DFT results

compound, case, functional, remark, result
clean W(110), "reaction HfCp2Cl2 → C10H9Cl2Hf* + H* (by C-H scission; HfCp2Cl2 = dichlorobis(cyclopentadienyl)hafnium) at a full inhibitor layer of butanethiol (bound by BuSH → C4H9S* + ½ H2; 6.1 per nm²), less one molecule per cell,, 1.48 nm² cell, gas at 10 Pa", transition-state theory on optB88-vdW//r²SCAN+rVV10, "not checked against measurements; assumes that the H is carried off; the inhibitors move aside, over an unknown barrier; the reference layer relaxed to a lower form; with estimated vibrations", "log10 of the net rate per site in s⁻¹ at 150 °C, ignoring competing reactions -25.0; log10 of the net rate per site in s⁻¹ at 250 °C, ignoring competing reactions -20.6; log10 of the net rate per site in s⁻¹ at 350 °C, ignoring competing reactions -17.6"
clean Cu(110), "reaction [C6H5N]H* + Hf(NMe2)4 → [C6H5N]Hf(NMe2)3* + HNMe2 (Hf(NMe2)4 = tetrakis(dimethylamido)hafnium) at a full inhibitor layer of aniline (bound by aniline → C6H6N* + ½ H2; 3.7 per nm²), less one molecule per cell,, 1.08 nm² cell, gas at 10 Pa", transition-state theory on rev-vdW-DF2//r²SCAN+rVV10, not checked against measurements; with estimated vibrations, "log10 of the net rate per site in s⁻¹ at 150 °C, ignoring competing reactions -2.6; log10 of the net rate per site in s⁻¹ at 250 °C, ignoring competing reactions -3.2; log10 of the net rate per site in s⁻¹ at 350 °C, ignoring competing reactions -3.5"
clean (100) surface of TiN, "reaction RuCpEt(CO)2 → Ru(C5H5)Et(CO)* + CO* (RuCpEt(CO)2 = dicarbonyl(cyclopentadienyl)(ethyl)ruthenium) at a full inhibitor layer of acetylacetone (enol) (bound by Hacac → C5H7O2* + ½ H2; 3.4 per nm²), 1.78 nm² cell, gas at 10 Pa", transition-state theory on r²SCAN+rVV10, "not checked against measurements; from a constrained structure, not a true saddle; its electronic state is in doubt; the final products' energy is unknown; with estimated vibrations", "log10 of the net rate per site in s⁻¹ at 150 °C, ignoring competing reactions -43.5; log10 of the net rate per site in s⁻¹ at 250 °C, ignoring competing reactions -35.6; log10 of the net rate per site in s⁻¹ at 350 °C, ignoring competing reactions -30.2"
"SiO2(101) (α-cristobalite, NH2 coverage 4.9 nm⁻²)", "reaction N-H* + Ru(tmm)(CO)3 → N-Ru(CO)3(tmm·H)* (Ru(tmm)(CO)3 = tricarbonyl(trimethylenemethane)ruthenium), 1.63 nm² cell, gas at 10 Pa", transition-state theory on optB88-vdW//r²SCAN+rVV10, "r2SCAN+rVV10 missed its lab check on sticking probabilities; a lower path may exist; the product can fall back, so it assumes a further step that takes 1 s; the slab has a lower form; the surface is metastable, as it has a lower form; with estimated vibrations", "log10 of the net rate per site in s⁻¹ at 150 °C, ignoring competing reactions -9.2; log10 of the net rate per site in s⁻¹ at 250 °C, ignoring competing reactions -10.1; log10 of the net rate per site in s⁻¹ at 350 °C, ignoring competing reactions -10.6; log10 of the net rate per site in s⁻¹ at 450 °C, ignoring competing reactions -11.1"
amorphous Si3N4 with surface densities of 4.3 NH2 and 4.3 NH per nm², "reaction N-[C6H12BO2]* + Ru(EtCp)2 → N-Ru(EtCp)* + [C6H12BO2]EtCp (Ru(EtCp)2 = bis(ethylcyclopentadienyl)ruthenium) at a full inhibitor layer of pinacolborane (bound by HBpin + H* → BC6H12O2* + H2; 1.7 per nm²), less one molecule per cell,, 1.16 nm² cell, gas at 10 Pa", transition-state theory on HSE06-D3(BJ)//r²SCAN+rVV10, "not checked against measurements; from a constrained structure, not a true saddle; its edge-sharing tetrahedra may be unusually reactive; one patch of a glass that a learned potential made; the final products' energy is unknown; the slab has a lower form; with estimated vibrations", "log10 of the net rate per site in s⁻¹ at 150 °C, ignoring competing reactions -64.3; log10 of the net rate per site in s⁻¹ at 250 °C, ignoring competing reactions -52.2; log10 of the net rate per site in s⁻¹ at 350 °C, ignoring competing reactions -44.0"
amorphous HfO2 surface with an OH density of 6.7 nm⁻², "reaction O-H* + Ru(acac)3 → O-Ru(acac)2* + Hacac (Ru(acac)3 = tris(acetylacetonato)ruthenium), 2.39 nm² cell, gas at 10 Pa", transition-state theory on r²SCAN+rVV10, this method missed its lab check on sticking probabilities; one patch of a glass that a learned potential made, "log10 of the net rate per site in s⁻¹ at 150 °C, ignoring competing reactions -2.8; log10 of the net rate per site in s⁻¹ at 250 °C, ignoring competing reactions -2.5; log10 of the net rate per site in s⁻¹ at 350 °C, ignoring competing reactions -2.8; log10 of the net rate per site in s⁻¹ at 450 °C, ignoring competing reactions -3.0"
amorphous Al2O3 with 7.2 OH per nm², "reaction O-H* + MoO2(acac)2 → O-MoO2(acac)* + Hacac (MoO2(acac)2 = bis(acetylacetonato)dioxomolybdenum) at a full inhibitor layer of bis(dimethylamino)dimethylsilane (bound by SiMe2(NMe2)2 + H* → SiC4H12N* + C2H7N; 1.8 per nm²), 1.11 nm² cell, gas at 10 Pa", transition-state theory on r²SCAN+rVV10, not checked against measurements; a higher saddle may lie on the way; an unconfirmed saddle; crowded by its periodic images; one patch of a glass that a learned potential made; the slab has a lower form; with estimated vibrations, "log10 of the net rate per site in s⁻¹ at 150 °C, ignoring competing reactions -5.9; log10 of the net rate per site in s⁻¹ at 250 °C, ignoring competing reactions -5.6; log10 of the net rate per site in s⁻¹ at 350 °C, ignoring competing reactions -5.5"
clean Rh(111), "reaction [C5H14NSi]* + Hf(NMe2)4 → NMe2* + [C5H14NSi]Hf(NMe2)3* (Hf(NMe2)4 = tetrakis(dimethylamido)hafnium) at a full inhibitor layer of (dimethylamino)trimethylsilane (bound by SiMe3(NMe2) → SiC5H14N* + ½ H2; 2.0 per nm²), 0.99 nm² cell, gas at 10 Pa", transition-state theory on r²SCAN+rVV10, "not checked against measurements; from a constrained structure, not a true saddle; r2SCAN+rVV10's magnetism here may be an artefact; the final products' energy is unknown; with estimated vibrations", "log10 of the net rate per site in s⁻¹ at 150 °C, ignoring competing reactions -39.8; log10 of the net rate per site in s⁻¹ at 250 °C, ignoring competing reactions -33.5; log10 of the net rate per site in s⁻¹ at 350 °C, ignoring competing reactions -29.2"
"Si(100)-(2×1), with one H on each dimer atom", "reaction MoO2(acac)2 → MoC10H14O5* + O* (MoO2(acac)2 = bis(acetylacetonato)dioxomolybdenum), 2.36 nm² cell, gas at 10 Pa", transition-state theory on HSE06-D3(BJ)//r²SCAN+rVV10, "r2SCAN+rVV10 missed its lab check on sticking probabilities; other bonds change too; the product can fall back, so it assumes a further step that takes 1 s", "log10 of the net rate per site in s⁻¹ at 150 °C, ignoring competing reactions -0.2; log10 of the net rate per site in s⁻¹ at 250 °C, ignoring competing reactions -0.7; log10 of the net rate per site in s⁻¹ at 350 °C, ignoring competing reactions -1.0; log10 of the net rate per site in s⁻¹ at 450 °C, ignoring competing reactions -1.7"
clean Ru(0001), "reaction Ru(acac)3 → C15H20O6Ru* + H* (by C-H scission; Ru(acac)3 = tris(acetylacetonato)ruthenium) at a full inhibitor layer of acetic acid (bound by AcOH → C2H3O2* + ½ H2; 7.6 per nm²), 1.57 nm² cell, gas at 10 Pa", transition-state theory on r²SCAN+rVV10, "not checked against measurements; a higher saddle may lie on the way; a product has no bond to the surface, and might desorb; assumes that the H is carried off; the inhibitors move aside, over an unknown barrier; with estimated vibrations", "log10 of the net rate per site in s⁻¹ at 150 °C, ignoring competing reactions -31.2; log10 of the net rate per site in s⁻¹ at 250 °C, ignoring competing reactions -26.5; log10 of the net rate per site in s⁻¹ at 350 °C, ignoring competing reactions -23.3"
m-ZrO2(-111) hydroxylated with 4.5 bridging OH nm⁻², "reaction O-H* + HfCp2Cl2 → O-Hf(C5H5)Cl2* + CpH (HfCp2Cl2 = dichlorobis(cyclopentadienyl)hafnium), 1.33 nm² cell, gas at 10 Pa", transition-state theory on rev-vdW-DF2//r²SCAN+rVV10, this method missed its lab check on sticking probabilities; a higher saddle may lie on the way; a lower path may exist; includes a rearrangement of the surface; other bonds change too, "log10 of the net rate per site in s⁻¹ at 150 °C, ignoring competing reactions 1.8; log10 of the net rate per site in s⁻¹ at 250 °C, ignoring competing reactions 1.9; log10 of the net rate per site in s⁻¹ at 350 °C, ignoring competing reactions 1.5; log10 of the net rate per site in s⁻¹ at 450 °C, ignoring competing reactions 1.2"
"disordered RuO2 layer on Ru(0001), with 3.8 OH per nm² (a model of ruthenium's native oxide)", "reaction Ru(EtCp)2 → C14H17Ru* + H* (by C-H scission; Ru(EtCp)2 = bis(ethylcyclopentadienyl)ruthenium) at a full inhibitor layer of acetic acid (bound by AcOH + OH* → C2H3O2* + H2O; 3.8 per nm²), less one molecule per cell,, 1.57 nm² cell, gas at 10 Pa", transition-state theory on r²SCAN+rVV10, "not checked against measurements; from a constrained structure, not a true saddle; one patch of a glass that a learned potential made; the product can fall back, so it assumes a further step that takes 1 s; the reference layer relaxed to a lower form; with estimated vibrations", "log10 of the net rate per site in s⁻¹ at 150 °C, ignoring competing reactions -12.0; log10 of the net rate per site in s⁻¹ at 250 °C, ignoring competing reactions -12.5; log10 of the net rate per site in s⁻¹ at 350 °C, ignoring competing reactions -12.8"
Si0.5Ge0.5(100)-2×1 surface with one hydrogen atom bonded to each end of every dimer, "reaction Ge-H* + Hf(NEtMe)4 → Ge-Hf(NEtMe)3* + HNEtMe (Hf(NEtMe)4 = tetrakis(ethylmethylamido)hafnium), 1.22 nm² cell, gas at 10 Pa", transition-state theory on ωB97M-V//r²SCAN+rVV10, r2SCAN+rVV10 missed its lab check on sticking probabilities; crowded by its periodic images; one random arrangement of the alloy, "log10 of the net rate per site in s⁻¹ at 150 °C, ignoring competing reactions 1.8; log10 of the net rate per site in s⁻¹ at 250 °C, ignoring competing reactions 1.0; log10 of the net rate per site in s⁻¹ at 350 °C, ignoring competing reactions 0.4; log10 of the net rate per site in s⁻¹ at 450 °C, ignoring competing reactions 0.0"
"(0001) surface of wurtzite CoO bearing 5.7 bridging OH groups per square nanometre, representing cobalt native oxide", "reaction Ru(tmm)(CO)3 → Ru(tmm)(CO)2* + CO (Ru(tmm)(CO)3 = tricarbonyl(trimethylenemethane)ruthenium) at a full inhibitor layer of butanethiol (bound by BuSH + OH* → C4H9S* + H2O; 5.7 per nm²), 1.40 nm² cell, gas at 10 Pa", transition-state theory on optB88-vdW//r²SCAN+rVV10, "not checked against measurements; a structure isn't fully relaxed; from a constrained structure, not a true saddle; the final products' energy is unknown; this method nearly closes the oxide's gap; with estimated vibrations", "log10 of the net rate per site in s⁻¹ at 150 °C, ignoring competing reactions -86.7; log10 of the net rate per site in s⁻¹ at 250 °C, ignoring competing reactions -70.2; log10 of the net rate per site in s⁻¹ at 350 °C, ignoring competing reactions -59.1"
bare TiC(100), "reaction Hf(NMe2)4 → C8H23HfN4* + H* (by C-H scission; Hf(NMe2)4 = tetrakis(dimethylamido)hafnium) at a full inhibitor layer of butanethiol (bound by BuSH → C4H9S* + H*; 2.5 per nm²), less one molecule per cell,, 1.21 nm² cell, gas at 10 Pa", transition-state theory on optB88-vdW//r²SCAN+rVV10, "not checked against measurements; crowded by its periodic images; the product can fall back, so it assumes a further step that takes 1 s; with estimated vibrations", "log10 of the net rate per site in s⁻¹ at 150 °C, ignoring competing reactions -23.5; log10 of the net rate per site in s⁻¹ at 250 °C, ignoring competing reactions -19.0; log10 of the net rate per site in s⁻¹ at 350 °C, ignoring competing reactions -17.8"
"amorphous TiO2 with 4.1 OH per nm², carrying the product of O-H* + Mo(cht)(CO)3 → O-Mo(CO)3(cht·H)*", "reaction Mo(CO)3(cht·H)* + H2 → Mo(CO)2(cht·H)(H2)* + CO, 1.46 nm² cell, gas at 10 Pa", transition-state theory on optB88-vdW//r²SCAN+rVV10, not checked against measurements; a lower path may exist; one patch of a glass that a learned potential made; the ligand could probably leave far faster unaided, "log10 of the net rate per site in s⁻¹ at 150 °C, ignoring competing reactions -7.0; log10 of the net rate per site in s⁻¹ at 250 °C, ignoring competing reactions -4.7; log10 of the net rate per site in s⁻¹ at 350 °C, ignoring competing reactions -3.2; log10 of the net rate per site in s⁻¹ at 450 °C, ignoring competing reactions -2.2"
hydroxylated wurtzite ZnO(0001) (5.6 bridging OH/nm²), "reaction O-[C3H9Si]* + HfCl4 → O-HfCl3* + [C3H9Si]Cl at a full inhibitor layer of (dimethylamino)trimethylsilane (bound by SiMe3(NMe2) + H* → SiC3H9* + C2H7N; 2.8 per nm²), 1.44 nm² cell, gas at 10 Pa", transition-state theory on r²SCAN+rVV10, "not checked against measurements; from a constrained structure, not a true saddle; the polar slab has an unscreened field; the top may be a constrained point on the way into the layer; with estimated vibrations", "log10 of the net rate per site in s⁻¹ at 150 °C, ignoring competing reactions -3.2; log10 of the net rate per site in s⁻¹ at 250 °C, ignoring competing reactions -2.7; log10 of the net rate per site in s⁻¹ at 350 °C, ignoring competing reactions -2.3"
"AlN(0001), with NH2 on three in four of the top Al atoms and NH3 on the rest, carrying the product of N-H* + MoCp2H2 → N-MoH2(C5H5)* + CpH", "reaction MoH2(C5H5)* + H2 → MoH3* + CpH, 1.00 nm² cell, gas at 10 Pa", transition-state theory on HSE06-D3(BJ)//r²SCAN+rVV10, "not checked against measurements; a higher saddle may lie on the way; a spin crossing wasn't calculated; the polar slab has an unscreened field; the precursor's own reaction is doubtful; the product can fall back, so it assumes a further step that takes 1 s", "log10 of the net rate per site in s⁻¹ at 150 °C, ignoring competing reactions -13.7; log10 of the net rate per site in s⁻¹ at 250 °C, ignoring competing reactions -10.9; log10 of the net rate per site in s⁻¹ at 350 °C, ignoring competing reactions -8.7; log10 of the net rate per site in s⁻¹ at 450 °C, ignoring competing reactions -7.2"
a-Ta2O5:OH (4.7 per nm²) with Ru(chd)(CO)2* from the Ru(chd)(CO)3 → Ru(chd)(CO)2* + CO step, "reaction Ru(chd)(CO)2* + H2 → Ru(chd)(CO)(H2)* + CO, 1.27 nm² cell, gas at 10 Pa", transition-state theory on ωB97M-V//r²SCAN+rVV10, not checked against measurements; one patch of a glass that a learned potential made; the ligand could probably leave far faster unaided; the precursor's own reaction is doubtful; the slab has a lower form; with estimated vibrations, "log10 of the net rate per site in s⁻¹ at 150 °C, ignoring competing reactions -13.4; log10 of the net rate per site in s⁻¹ at 250 °C, ignoring competing reactions -10.1; log10 of the net rate per site in s⁻¹ at 350 °C, ignoring competing reactions -7.9; log10 of the net rate per site in s⁻¹ at 450 °C, ignoring competing reactions -6.2"
clean Co(0001), "reaction CoCp(CO)2 → Co(CO)2* + C5H5* (CoCp(CO)2 = dicarbonyl(cyclopentadienyl)cobalt) at a full inhibitor layer of aniline (bound by aniline → C6H6N* + ½ H2; 2.0 per nm²), less one molecule per cell,, 1.47 nm² cell, gas at 10 Pa", transition-state theory on r²SCAN+rVV10, "not checked against measurements; from a constrained structure, not a true saddle; other bonds change too; the product can fall back, so it assumes a further step that takes 1 s; with estimated vibrations", "log10 of the net rate per site in s⁻¹ at 150 °C, ignoring competing reactions -12.1; log10 of the net rate per site in s⁻¹ at 250 °C, ignoring competing reactions -9.7; log10 of the net rate per site in s⁻¹ at 350 °C, ignoring competing reactions -8.1"
bare C54-TiSi2(001), "reaction C4H9S* → C4H8 + SH* at a full inhibitor layer of butanethiol (bound by BuSH → C4H9S* + H*; 5.1 per nm²), 1.57 nm² cell", transition-state theory on optB88-vdW//r²SCAN+rVV10, r2SCAN+rVV10 missed its lab check on layers' densities and losses; the loss may only thin the layer; the slab has a lower form; with estimated vibrations, "log10 of the net rate per site in s⁻¹ at 150 °C, ignoring competing reactions -4.5; log10 of the net rate per site in s⁻¹ at 250 °C, ignoring competing reactions -1.1; log10 of the net rate per site in s⁻¹ at 350 °C, ignoring competing reactions 1.3; log10 of the net rate per site in s⁻¹ at 450 °C, ignoring competing reactions 3.0"
"pristine cubic TaN(100), distorted", "reaction Hf(NMe2)4 → Hf(NMe2)3* + NMe2* (Hf(NMe2)4 = tetrakis(dimethylamido)hafnium) at a full inhibitor layer of 3-hexyne (bound by hexyne → C6H9* + ½ H2; 3.2 per nm²), less one molecule per cell,, 1.54 nm² cell, gas at 10 Pa", transition-state theory on rev-vdW-DF2//r²SCAN+rVV10, "not checked against measurements; from a constrained structure, not a true saddle; its electronic state is in doubt; the ideal slab's distortion is peculiar to this cell; the product can fall back, so it assumes a further step that takes 1 s; with estimated vibrations", "log10 of the net rate per site in s⁻¹ at 150 °C, ignoring competing reactions -24.3; log10 of the net rate per site in s⁻¹ at 250 °C, ignoring competing reactions -23.9; log10 of the net rate per site in s⁻¹ at 350 °C, ignoring competing reactions -23.6"